DFT results

Crystal	Case	Theory	Remark	Result
organosilicate glass (SiCOH) with 25% of its bridges as Si-CH2-Si (Si32C16O48H32 model)	one NH3 molecule, at one cell's lowest site, centred 2.35 Å from the nearest atom of the undisturbed glass, closest contact H to O 2.16 Å, at rest	r2SCAN+rVV10	the glass is a bond-switching model	sum of the net Bader charges of the molecule's atoms 0.02 e; longest intramolecular bond length 1.021 Å; max. glass-atom displacement 0.08 Å; strain energy stored in the glass 0.02 eV
amorphous SiO2 containing one OH for every six silicon atoms (simulated as Si36O75H6)	one NH3 molecule, at one cell's lowest site, centred 2.52 Å from the nearest atom of the undisturbed glass, closest contact N to H 1.65 Å, at rest	r2SCAN+rVV10	the glass is a bond-switching model	sum of the net Bader charges of the molecule's atoms 0.06 e; longest intramolecular bond length 1.020 Å; max. glass-atom displacement 1.13 Å; strain energy stored in the glass 0.26 eV
low-density non-crystalline SiO2	one HCl molecule, at one cell's lowest site, centred 3.22 Å from the nearest atom of the undisturbed glass, closest contact H to O 1.97 Å, at rest	r2SCAN+rVV10	the glass is a bond-switching model	sum of the net Bader charges of the molecule's atoms 0.00 e; intramolecular bond distance 1.291 Å; max. glass-atom displacement 0.04 Å; strain energy stored in the glass 0.02 eV
amorphous SiC:H with a hydrogen content of 42 at.% (simulation cell Si40C44H60)	one CO2 molecule, at one cell's lowest site, centred 2.49 Å from the nearest atom of the undisturbed glass, closest contact O to H 2.32 Å, at rest	r2SCAN+rVV10	the glass is a bond-switching model; for the intact gas, which may also react with the glass	sum of the net Bader charges of the molecule's atoms -0.05 e; longest intramolecular bond length 1.169 Å; max. glass-atom displacement 0.41 Å; strain energy stored in the glass 0.04 eV
organosilicate glass (SiCOH) with CH3/Si = 2/3 (Si27C18O45H54 model)	one CO molecule, at one cell's bottleneck, centred 1.86 Å from the nearest atom of the undisturbed glass, closest contact C to H 2.44 Å, at the transition state	r2SCAN+rVV10	the glass is a bond-switching model	sum of the net Bader charges of the molecule's atoms -0.02 e; intramolecular bond distance 1.137 Å; max. glass-atom displacement 1.33 Å; strain energy stored in the glass 0.21 eV
amorphous-phase Al2SiO5	one H2 molecule, at one cell's lowest site, centred 2.48 Å from the nearest atom of the undisturbed glass, closest contact H to O 2.30 Å, at rest	r2SCAN+rVV10	a learned potential made the glass; bonds of the glass change; counted from a lower form of the glass	sum of the net Bader charges of the molecule's atoms 0.00 e; intramolecular bond distance 0.746 Å; max. glass-atom displacement 0.66 Å; strain energy stored in the glass 0.02 eV
hydrogenated amorphous silicon (a-Si:H) containing 10% hydrogen (H12Si108 supercell)	one NO molecule, at one cell's lowest site, centred 2.51 Å from the nearest atom of the undisturbed glass, closest contact N to H 2.36 Å, at rest	r2SCAN+rVV10	a learned potential made the glass; the search can miss sites where the gas takes an electron or reacts; for the intact gas, which may also react with the glass	sum of the net Bader charges of the molecule's atoms -0.08 e; molecular spin moment ratio μ_mol/μ_free 0.97; intramolecular bond distance 1.170 Å; max. glass-atom displacement 0.12 Å; strain energy stored in the glass 0.01 eV
Si42C10O64 model of amorphous silicon oxycarbide containing 9 at.% carbon and no hydrogen	one CO molecule, at one cell's lowest site, centred 3.23 Å from the nearest atom of the undisturbed glass, closest contact C to O 3.12 Å, at rest	r2SCAN+rVV10	the glass is a bond-switching model; for the intact gas, which may also react with the glass	sum of the net Bader charges of the molecule's atoms -0.01 e; intramolecular bond distance 1.136 Å; max. glass-atom displacement 0.09 Å; strain energy stored in the glass 0.00 eV
P2O5-SiO2 glass with an atomic ratio Si:P of 8:1 (model composition Si32P4O74)	one HF molecule, at one cell's lowest site, centred 2.25 Å from the nearest atom of the undisturbed glass, closest contact H to O 1.48 Å, at rest	r2SCAN+rVV10	the glass is a bond-switching model	sum of the net Bader charges of the molecule's atoms -0.05 e; intramolecular bond distance 0.979 Å; max. glass-atom displacement 0.24 Å; strain energy stored in the glass 0.12 eV
hydrogenated amorphous silicon carbonitride (SiCN:H) with 39% H (modelled as Si36N22C28H54)	one HF molecule, at one cell's bottleneck, centred 2.38 Å from the nearest atom of the undisturbed glass, closest contact H to H 1.96 Å, at the transition state	r2SCAN+rVV10	the glass is a bond-switching model; for the intact gas, which may also react with the glass; the barrier is only a lower bound for its path; the top is approximate, as no saddle converged	sum of the net Bader charges of the molecule's atoms -0.03 e; intramolecular bond distance 0.936 Å; max. glass-atom displacement 0.19 Å; strain energy stored in the glass 0.02 eV
Si44N62H26 supercell representing amorphous SiN:H with 20 at% H	one NH3 molecule, at one cell's bottleneck, in a ring of 6 Si and 6 N atoms, centred 0.63 Å from the nearest atom of the undisturbed glass, closest contact H to N 1.76 Å, at the transition state	r2SCAN+rVV10	the glass is a bond-switching model; for the intact gas, which may also react with the glass	sum of the net Bader charges of the molecule's atoms -0.07 e; longest intramolecular bond length 1.036 Å; max. glass-atom displacement 1.56 Å; strain energy stored in the glass 2.65 eV
fluorinated silica glass (SiOF) at 7 at.% F (simulated as Si36F8O68)	one Cl2 molecule, at one cell's bottleneck, in a ring of 9 Si and 9 O atoms, centred 2.36 Å from the nearest atom of the undisturbed glass, closest contact Cl to O 2.72 Å, at the transition state	r2SCAN+rVV10	the glass is a bond-switching model	sum of the net Bader charges of the molecule's atoms 0.01 e; intramolecular bond distance 1.965 Å; max. glass-atom displacement 0.84 Å; strain energy stored in the glass 0.62 eV
amorphous-phase Si3N4	one H2 molecule, at one cell's bottleneck, centred 1.38 Å from the nearest atom of the undisturbed glass, closest contact H to N 1.92 Å, at the transition state	r2SCAN+rVV10	a learned potential made the glass; for the intact gas, which may also react with the glass; the gas reacts beyond the saddle	sum of the net Bader charges of the molecule's atoms -0.07 e; intramolecular bond distance 0.743 Å; max. glass-atom displacement 0.71 Å; strain energy stored in the glass 0.75 eV
amorphous-phase Si4O5N2	one CO molecule, at one cell's bottleneck, in a ring of 6 Si, 1 N and 5 O atoms, centred 1.98 Å from the nearest atom of the undisturbed glass, closest contact C to O 2.39 Å, at the transition state	r2SCAN+rVV10	a learned potential made the glass; for the intact gas, which may also react with the glass	sum of the net Bader charges of the molecule's atoms -0.06 e; intramolecular bond distance 1.146 Å; max. glass-atom displacement 0.50 Å; strain energy stored in the glass 0.58 eV
BPSG oxide with atomic ratios B/Si = 3/14 and P/Si = 2/14 (simulation cell Si28B6P4O75)	one HF molecule, at one cell's lowest site, centred 2.52 Å from the nearest atom of the undisturbed glass, closest contact H to O 1.61 Å, at rest	r2SCAN+rVV10	the glass is a bond-switching model; for the intact gas, which may also react with the glass	sum of the net Bader charges of the molecule's atoms -0.04 e; intramolecular bond distance 0.957 Å; max. glass-atom displacement 0.04 Å; strain energy stored in the glass 0.06 eV
amorphous SiOCN (hydrogen content 11 at.%, cell composition Si40O40N18C10H14)	one CO2 molecule, at one cell's bottleneck, in a ring of 8 Si, 1 C, 1 N and 6 O atoms, centred 1.93 Å from the nearest atom of the undisturbed glass, closest contact O to O 2.40 Å, at the transition state	r2SCAN+rVV10	the glass is a bond-switching model; for the intact gas, which may also react with the glass	sum of the net Bader charges of the molecule's atoms -0.05 e; longest intramolecular bond length 1.169 Å; max. glass-atom displacement 1.35 Å; strain energy stored in the glass 0.85 eV